First-principles data

## FeN4 in P-1, -3% biaxial strain in the (001) plane, other dimensions held
PBEsol results
remark: without LO-TO splitting
highest optical phonon frequency at Γ: 1267 1/cm